Simulation summary

SrPdZn4 [P-6m2, hexagonal]
functional: DFT-PBEsol
ΔHf: -0.35 eV per atom

MgTa2O6 [Imm2, orthorhombic]
functional: r2SCAN+D3(BJ)
remark: doubtful: it includes the strain energy of another functional's geometry
ΔHf: -3.07 eV per atom

Cd3PbSn2S6 [Pm, monoclinic]
functional: PET-MAD-S 1.6 (machine-learned potential)
ΔHf: -0.62 eV per atom

InSiTe3 [P-31m]
functional: DFT (LDA)
remark: doubtful: it includes the strain energy of another functional's geometry
ΔHf: -0.17 eV per atom

Ca4AsTe2Cl [I4/mmm]
functional: PET-OMAD-S (machine-learned potential)
ΔHf: -1.65 eV per atom

NbInSn [Cmcm]
functional: r2SCAN+SOC
ΔHf: -0.02 eV per atom

HfZr2SSe5 [Cm, monoclinic]
functional: PET-OMAD-S+D3(BJ) (machine-learned potential)
ΔHf: -1.38 eV per atom

Zr3Ta2AlC2 [P3m1, trigonal]
functional: SevenNet-0 (machine-learned potential)
ΔHf: -0.52 eV per atom